Simulation summary

Calculations on interstitial K in diamond (carbon) with DFT-HSE06 yield a nearest-neighbour K–C distance, charge state +1 of 1.82 Å and a nearest-neighbour K–C distance, charge state 0 of 1.82 Å.
With DD-RSH-CAM, we obtain for K incorporated on the Si sublattice in 3C-carborundum a nearest-neighbour K–C distance, charge state +1 of 2.33 Å, an off-center displacement of K (charge state +1) of 0.04 Å, a nearest-neighbour K–C distance, charge state 0 of 2.32 Å, an off-center displacement of K (charge state 0) of 0.02 Å, a nearest-neighbour K–C distance, charge state -1 of 2.28 Å and an off-center displacement of K (charge state -1) of 0.24 Å.